## TeS (P1)
HSE06 with spin–orbit coupling results
intrinsic S at T = 600 K along the principal axis with the second-largest σ: 127 μV K⁻¹
intrinsic S at T = 900 K along the principal axis with the second-largest σ: 107 μV K⁻¹
undoped Seebeck coefficient along the third-best conducting direction at 600 K: -194 μV K⁻¹

## Hf₃Zr₃AuSb₂ (P6̄2m)
r2SCAN results
electric field gradient V_zz at Au: 8.96 ×10²¹ V/m²
η_Q(Au): 0.00
magnitude of C_Q(Au): 118 MHz
highest Au NQR frequency: 59.2 MHz

## Sr6TiIr2O12 (C2/m), 193Ir Mössbauer spectrum
r2SCAN results
iridium quadrupole splitting Δ: 2.26 mm/s
electric field gradient V_zz at Ir: 13.7 ×10²¹ V/m²
η_Q(Ir): 0.64

## tetragonal yttrium niobate (I4₁/a), interstitial Nb, at the allowed chemical potentials that minimize its formation energy
r²SCAN with HSE06 band edges results
formation energy E_f of the defect with charge -1 for a Fermi level at the top of the valence band: 8.29 eV

## La7TcCl12 (R-3)
r²SCAN+rVV10 results
VB1–VB2 splitting in the spin channel of the VBM: 0.11 eV

## Ho₂SbO₂ (I4/mmm)
r2SCAN results
T_vis of a 10 nm film: 85 %

## aktashite (Cu₆Hg₃As₄S₁₂), Cu-on-Hg antisite
HSE06 results
trap level E_t − E_v (-/0): 0.04 eV
trap depth E_c − E_t (-/0): 1.21 eV

## Y₄Rh₃Au (P4/mmm), recoil-free γ-ray resonance absorption by gold-197
r2SCAN results
gold quadrupole splitting Δ: 0.20 mm/s
electric field gradient V_zz at Au: 1.90 ×10²¹ V/m²
η_Q(Au): 0.00

## CuAuSb₂ (Amm2)
r2SCAN results
electric field gradient V_zz at Au: 15.8 ×10²¹ V/m²
η_Q(Au): 0.01

## amorphous Zr₀.₅Nb₀.₂₉Ta₀.₂₁
r2SCAN results
remark: a learned potential made the glass
elastic modulus: 63.412 GPa

## amorphous O-La-Al (20 at.% La and 20 at.% Al, balance O), Se replacing Al
HSE06 results
remark: this method missed its lab check; a learned potential made the glass
standard deviation over sites of the vertical charge transition level above the VBM, charge 0 to +1: 0.31 eV

## FeNi₁₄Al (Amm2)
r²SCAN with spin–orbit coupling results
orbital moment per Fe atom (M ∥ c): 0.054 μB
Fe orbital moment for magnetization along the b axis: 0.055 μB

## Cs₂LiCrH₆ (P3̄m1)
r²SCAN with spin–orbit coupling results
orbital moment of Cr for a-axis magnetisation: -0.016 μB
m_orb(Cr) for M ∥ [0.50 1 0.08]: -0.016 μB

## FeRuTe₄ (P2/m), positive charge carriers (holes)
HSE06 with spin–orbit coupling results
Seebeck coefficient α for a doping density of 1e+18/cm³ at 900 K: 485 μV K⁻¹
Seebeck coefficient α for a doping density of 1e+19/cm³ at 900 K: 371 μV K⁻¹
Seebeck coefficient α for a doping density of 1e+20/cm³ at 900 K: 188 μV K⁻¹
Seebeck coefficient α for a doping density of 1e+21/cm³ at 900 K: 66 μV K⁻¹

## Bi₂Sb₂Te₃Se₃ (R3m), positive charge carriers (holes)
HSE06 with spin–orbit coupling results
Seebeck coefficient α for a doping density of 1e+19/cm³ at 300 K: 143 μV K⁻¹
Seebeck coefficient α for a doping density of 1e+21/cm³ at 300 K: 19 μV K⁻¹

## Sr₂Ag₂Au₄Al (I4/mmm)
r2SCAN results
electric field gradient V_zz at Au: -17.0 ×10²¹ V/m²
η_Q(Au): 0.04
magnitude of C_Q(Au): 225 MHz
highest Au NQR frequency: 112 MHz

## K2UO4 (I4/mmm), interstitial K, in the growth that favours it most
r²SCAN with HSE06 band edges results
formation energy ΔE_f with the Fermi level at the center of the bandgap: -0.34 eV

## Cs₃AgHg₂Cl₈ (P3̄m1)
r²SCAN+rVV10 results
electric field gradient V_zz at Hg: -21.0 ×10²¹ V/m²
η_Q(Hg): 0.00
magnitude of C_Q(Hg): 197 MHz
highest Hg NQR frequency: 98.4 MHz

## RTP (rubidium titanyl phosphate), Gd replacing Rb, at (0.12, 0.78, 0.25) on Wyckoff site 4a, growth optimized to form this defect
r²SCAN with HSE06 band edges results
remark: further charges may be stable
formation energy E_f of the defect with charge +2 for a Fermi level at the top of the valence band: -5.78 eV

## KZnB₃O₆ (P1̄), 300 K
r2SCAN results
a-axis κ_ph within one 100 nm crystallite: 2.2 W m⁻¹ K⁻¹
κ_L along b in a single 100 nm grain: 2.3 W m⁻¹ K⁻¹
lattice contribution to the thermal conductivity along c within one grain of size 100 nm: 2.5 W m⁻¹ K⁻¹

## LaIrGa (P6₃/mmc)
r2SCAN results
electric field gradient V_zz at Ir: 31.7 ×10²¹ V/m²
η_Q(Ir): 0.00

## TaNiPt (Ama2)
r2SCAN results
electric field gradient V_zz at Pt: -17.7 ×10²¹ V/m²
η_Q(Pt): 0.05

## Mn7AuN2 (P4/mmm)
r2SCAN results
electric field gradient V_zz at Au: -0.09 ×10²¹ V/m²
η_Q(Au): 0.00
magnitude of C_Q(Au): 1.16 MHz
highest Au NQR frequency: 0.580 MHz

## RbCeAuSe₃ (Cmcm)
r²SCAN+rVV10 results
magnitude of C_Q(Au): 127 MHz
highest Au NQR frequency: 63.6 MHz

## K₅CuSb₂ (R3̄m)
r²SCAN with spin–orbit coupling results
remark: The undoped crystal's own electrons and holes change the coefficient by 10 μV/K or more up to 10¹⁸ per cm³ at 900 K, and the second set's often at heavier doping and lower temperature too. Those values hang on the gap, and on giving electrons and holes the same relaxation time. r2SCAN usually makes a gap too narrow. HSE06 gives these bands a gap of 1.34 eV
thermoelectric power of the undoped crystal at 600 K: -931 μV K⁻¹

## La₂GaN₃ (C2/c)
r2SCAN results
e⁻ polaron eff. mass: 1.6 m_0

## Ti₃AuZn₂ (P4/mmm)
r2SCAN results
electric field gradient V_zz at Au: -17.4 ×10²¹ V/m²
η_Q(Au): 0.00
magnitude of C_Q(Au): 230 MHz
highest Au NQR frequency: 115 MHz

## MoCr₂Ir₅ (Fmm2)
r²SCAN with spin–orbit coupling results
orbital moment of Cr for a-axis magnetisation: 0.080 μB

## silicon pyrophosphate (P6₃/m), Nb replacing Si, at the allowed chemical potentials that minimize its formation energy
r²SCAN with HSE06 band edges results
remark: further charges may be stable
formation energy E_f of the defect with charge +1 for a Fermi level at the top of the valence band: -2.86 eV
formation energy E_f of the defect with charge 0 for a Fermi level at the top of the valence band: 1.25 eV
formation energy E_f of the defect with charge -1 for a Fermi level at the top of the valence band: 6.96 eV

## cubic diamond (carbon), substitutional Bi dopant
r²SCAN with HSE06 band edges results
trap level E_t − E_v (0/+): 4.45 eV
trap depth E_c − E_t (0/+): 0.86 eV
trap level E_t − E_v (-/0): 5.22 eV
trap depth E_c − E_t (-/0): 0.08 eV

## TiCrSi (P6̄2m)
r²SCAN with spin–orbit coupling results
MAE density: -0.57 MJ/m³
anisotropy energy E_ani: -0.15 meV per magnetic atom

## Ca₂IrGa₂ (C2/c), recoil-free γ-ray resonance absorption by iridium-193
r2SCAN results
iridium quadrupole splitting Δ: -1.84 mm/s
electric field gradient V_zz at Ir: -10.9 ×10²¹ V/m²
η_Q(Ir): 0.76